Calculated properties

a single Mo adatom on Cu(111) with Zr in a quarter of its top layer was studied in transition-state theory on r²SCAN+rVV10 (remark: not checked against measurements; the added element's arrangement is assumed), where its single-path hopping rate in the most favorable direction at 25 °C equals 5.8e+10 s⁻¹.

Within transition-state theory on rev-vdW-DF2, a single Ir adatom on clean RuAl(110) (remark: the same calculation in r2SCAN+rVV10 missed its lab check on barriers) is found to have a single-path hopping rate in the most favorable direction at 25 °C of 9.4 s⁻¹, a single-path hopping rate in the most favorable direction at 100 °C of 1800 s⁻¹, a single-path hopping rate in the most favorable direction at 250 °C of 710000 s⁻¹ and a single-path hopping rate in the most favorable direction at 400 °C of 2e+07 s⁻¹.

an adsorbed Si monomer on clean θ-TaN(0001) (Ta-terminated) was studied in transition-state theory on rev-vdW-DF2 (remark: the same calculation in r2SCAN+rVV10 missed its lab check on barriers), where its single-path hopping rate in the most favorable direction at 25 °C equals 390000 s⁻¹, its single-path hopping rate in the most favorable direction at 100 °C equals 1e+07 s⁻¹, its single-path hopping rate in the most favorable direction at 250 °C equals 4.4e+08 s⁻¹ and its single-path hopping rate in the most favorable direction at 400 °C equals 3.5e+09 s⁻¹.

a single Si adatom on TiN(111), with a full layer of O in the places of the next N was studied in transition-state theory on RPBE with r²SCAN+rVV10's prefactor (remark: the same calculation in r2SCAN+rVV10 missed its lab check on barriers; an idealized termination), where its single-path hopping rate in the most favorable direction at 25 °C equals 8.8e+08 s⁻¹, its single-path hopping rate in the most favorable direction at 100 °C equals 5.2e+09 s⁻¹, its single-path hopping rate in the most favorable direction at 250 °C equals 3.9e+10 s⁻¹ and its single-path hopping rate in the most favorable direction at 400 °C equals 1.2e+11 s⁻¹.

Within transition-state theory on HSE06//r²SCAN+rVV10 with r²SCAN+rVV10's prefactor, the Cu monomer on monolayer MoTe2 (remark: the same calculation in r2SCAN+rVV10 missed its lab check on barriers; the program warned about an electronic state) is found to have a single-path hopping rate in the most favorable direction at 25 °C of 8.7e+07 s⁻¹, a single-path hopping rate in the most favorable direction at 100 °C of 8.1e+08 s⁻¹, a single-path hopping rate in the most favorable direction at 250 °C of 1e+10 s⁻¹ and a single-path hopping rate in the most favorable direction at 400 °C of 4.3e+10 s⁻¹.

an isolated iridium adatom on a two-layer pseudomorphic iridium film on the (111) surface of rhodium was studied in transition-state theory on r²SCAN+rVV10 with PBEsol's prefactor (remark: not checked against measurements; the program warned about an electronic state; functionals disagree on its spin; the slab's magnetism may be an artefact; the added element's arrangement is assumed), where its single-path hopping rate in the most favorable direction at 25 °C equals 1.2e+07 s⁻¹, its single-path hopping rate in the most favorable direction at 100 °C equals 1.4e+08 s⁻¹, its single-path hopping rate in the most favorable direction at 250 °C equals 2.2e+09 s⁻¹ and its single-path hopping rate in the most favorable direction at 400 °C equals 1e+10 s⁻¹.

an isolated Pd adatom on graphene was studied in transition-state theory on r²SCAN+rVV10 (remark: this method missed its lab check on barriers; only a scale, as the barrier is under 3 kT), where its single-path hopping rate in the most favorable direction at 25 °C equals 4.7e+11 s⁻¹, its single-path hopping rate in the most favorable direction at 100 °C equals 6.2e+11 s⁻¹, its single-path hopping rate in the most favorable direction at 250 °C equals 8.6e+11 s⁻¹ and its single-path hopping rate in the most favorable direction at 400 °C equals 1e+12 s⁻¹.

Within transition-state theory on RPBE, an isolated W adatom on Ru(0001) covered with 0.25 ML of S (remark: not checked against measurements; the added element's arrangement is assumed; the prefactor is assumed, and may be tenfold off) is found to have a single-path hopping rate in the most favorable direction at 25 °C of 0.0016 s⁻¹, a single-path hopping rate in the most favorable direction at 100 °C of 2.7 s⁻¹, a single-path hopping rate in the most favorable direction at 250 °C of 14000 s⁻¹ and a single-path hopping rate in the most favorable direction at 400 °C of 1.8e+06 s⁻¹.

an isolated Cl adatom on W(110) was studied in transition-state theory on PBEsol with r²SCAN+rVV10's prefactor (remark: the same calculation in r2SCAN+rVV10 missed its lab check on barriers), where its single-path hopping rate in the most favorable direction at 25 °C equals 8.7e+08 s⁻¹, its single-path hopping rate in the most favorable direction at 100 °C equals 4.8e+09 s⁻¹, its single-path hopping rate in the most favorable direction at 250 °C equals 3.3e+10 s⁻¹ and its single-path hopping rate in the most favorable direction at 400 °C equals 9.8e+10 s⁻¹.

Within transition-state theory on RPBE with r²SCAN+rVV10's prefactor, a single tungsten adatom on Mo(110) whose surface layer is a quarter Sn (remark: not checked against measurements; the added element's arrangement is assumed) is found to have a single-path hopping rate in the most favorable direction at 25 °C of 3.2e-21 s⁻¹, a single-path hopping rate in the most favorable direction at 100 °C of 1.3e-14 s⁻¹, a single-path hopping rate in the most favorable direction at 250 °C of 4.2e-07 s⁻¹ and a single-path hopping rate in the most favorable direction at 400 °C of 0.0063 s⁻¹.

Within transition-state theory on PBEsol with r²SCAN+rVV10's prefactor, a single Au adatom on Al(111) (remark: the same calculation in r2SCAN+rVV10 missed its lab check on barriers; only a scale, as the barrier is under 3 kT) is found to have a single-path hopping rate in the most favorable direction at 250 °C of 1.5e+11 s⁻¹ and a single-path hopping rate in the most favorable direction at 400 °C of 2.5e+11 s⁻¹.

a single molybdenum adatom on Ta(110) whose surface layer is a quarter Pb was studied in transition-state theory on r²SCAN+rVV10 (remark: not checked against measurements; the adatom is metastable, as it's lower once it enters or rearranges the surface; the added element's arrangement is assumed), where its single-path hopping rate in the most favorable direction at 25 °C equals 2.5e-10 s⁻¹, its single-path hopping rate in the most favorable direction at 100 °C equals 7.1e-06 s⁻¹, its single-path hopping rate in the most favorable direction at 250 °C equals 0.84 s⁻¹ and its single-path hopping rate in the most favorable direction at 400 °C equals 540 s⁻¹.